r2SCAN predicts that AlSc3B4 (Pmmm) has a crystal density of 3.50 g/cm³, an energy above the convex hull of competing phases of 36 meV/atom, an atomization energy per atom of 5.82 eV/atom and a DOS at the Fermi level of 0.26 per eV per atom. r2SCAN predicts that Pd4SiSb (Pnma) has a crystal density of 9.90 g/cm³, an energy above the convex hull of competing phases of 44 meV/atom, an atomization energy per atom of 4.46 eV/atom and a DOS at the Fermi level of 0.36 per eV per atom. r²SCAN+rVV10 gives FeB-type hafnium monosilicide (Pnma) a crystal density of 10.21 g/cm³, an energy above the convex hull of competing phases of -85 meV/atom, an atomization energy per atom of 6.63 eV/atom and a DOS at the Fermi level of 0.19 per eV per atom. In experiments on HfSi (Pnma), the density is 10.28 g/cm³ (X-ray). r2SCAN predicts that GdIr3B2 (P6/mmm) has a crystal density of 15.62 g/cm³, an energy above the convex hull of competing phases of 10 meV/atom, an atomization energy per atom of 7.03 eV/atom and a DOS at the Fermi level of 0.14 per eV per atom.